formula  symmetry  case  method  result
Ba3Ag2Sn2  -  film, in (001) orientation,, about 8 Å thick (on the ordered crystal's own axes), with Si for the outermost Sn  rev-vdW-DF2  electronic DOS in a window of about ±0.2 eV centered on the Fermi energy 0.689 states/eV per atom
YCu4Al2  I4/mmm  -  DFT (r2SCAN)  reflectance R at λ = 589 nm 51.72 %; real refractive index (589 nm) 2.841; extinction coefficient at 589 nm 2.964; real refractive index (193 nm) 1.141; extinction coefficient at 193 nm 1.962
CaYAuSn  F-43m  -  hybrid DFT (HSE06)  bulk modulus B_0 60 GPa
La3Rh2  R-3  neutral lanthanum vacancy (14-fold site), 30-atom cell  N12-SX  electronic DOS in a window of about ±0.4 eV centered on the Fermi energy 0.553 states/eV per atom